With SCAN+rVV10, we obtain for CaZn$_{3}$SSe$_{3}$ (P3m1, trigonal) (remark: doubtful: the cell isn't fully relaxed) a calculated E$_{g}$ of 1.86 eV.